Formula, Symmetry, Theory, Result
C22H28CoN2O10, #2, r2SCAN+rVV10, electron mass parallel to the c-axis 3.5 m₀; conduction-band effective mass at 15° to the b direction 14 m₀
Cu4InSb, #216, r2SCAN meta-GGA, closest Cu–Cu contact distance 2.53 Å; distance between the nearest copper and indium atoms 2.97 Å; distance between the nearest copper and antimony atoms 2.97 Å